crystal & case & method & remark & segregation energy at the most favorable segregation site, referenced to the lowest-energy bulk Cu site (negative means segregation is favorable) [eV] \\
\hline
H at the Σ7 (111) twist grain boundary in fcc Cu & 0.86 solute atoms per nm² & GGA-PBEsol & the same calculation in r2SCAN missed its lab check & -0.16 \\